Calculated properties

Ru(0001)-(2×2) with 0.25 ML of O in hcp sites, surface Ru atom (bonded to H, O and 9 Ru; 1.1 Å below the adsorbate-free surface's top heavy atom; one of 2 alike) beside reacted SiH2(NHtBu)2 (split into C8H20N2Si (on O and Ru) and 2 × H (on Ru)), surface coverage 0.57 nm⁻² | r2SCAN+rVV10 (remark: other products may be lower) | d_Ru-H: 1.87 Å | d_Ru-O: 2.01 Å | shortest Ru-Ru bond distance: 2.60 Å | length of the longest ruthenium–ruthenium bond: 2.84 Å